Calculated properties

Calculations on orthorhombic ordered HgS0.5Te0.5 (space group Pmc21) (in the unit cell of Cd2STe) with GGA-PBEsol yield a bulk modulus of 54 GPa.
Calculations on triclinic Y3CuSe6 (space group P-1) (+3% axial strain along [001] at fixed cross-section) with r²SCAN yield a density of states within about 0.2 eV of the Fermi level of 0.221 states/eV per atom, an energy relative to the unstrained cell of 6.257 meV/atom and a uniaxial stress, positive in tension of 2.471 GPa.
With r²SCAN, we obtain for orthorhombic Fe4Co4PtNi (space group Amm2) (at p = 5 GPa) a magnetic moment of 1.92 μB/atom.
Calculations on trigonal FePtF6 (space group P-31c) with MACE-MPA-0 (machine-learned potential) yield a bulk modulus of 47 GPa.
Calculations on tetragonal LaCoAs (space group I41md) with r²SCAN yield a Poisson's ratio (Hill average) of 0.334, a longitudinal speed of sound in a polycrystal of 4.648 km/s, a transverse speed of sound in a polycrystal of 2.320 km/s and an elastic Debye temperature of 284.0 K.
With GGA-PBEsol, we obtain for tetragonal ordered Zr0.5Ti0.5PdSi (space group P-4m2) (remark: doubtful) a static dielectric constant of 24.2.
With GGA-PBEsol, we obtain for hexagonal ZrRhGa (space group P63/mmc) a bulk modulus of 164 GPa.
With HLE16, we obtain for orthorhombic ScAl2N3 (space group Amm2) a hole mass (harmonic mean over directions) of 0.472 m_e.
With r²SCAN, we obtain for triclinic GaSe2 (space group P1) a hole mass (harmonic mean over directions) of 1.385 m_e.
With r²SCAN, we obtain for monoclinic NaZrPO5 (space group C2/c) (+3.6% (001) biaxial strain) (remark: doubtful) a hole mass (harmonic mean over directions) of 0.885 m_e.
With HSE06, we obtain for tetragonal AgAuZnSiS4 (space group I-4) a calculated band gap of 1.95 eV.
With r²SCAN, we obtain for hexagonal Ca3PdGa3Ge2 (space group P-62m) (biaxially strained by +3% in the (0001) plane, cell otherwise fixed) a density of states within about 0.2 eV of the Fermi level of 0.307 states/eV per atom, an energy relative to the unstrained cell of 15.19 meV/atom and a mean in-plane stress, positive in tension of 3.869 GPa.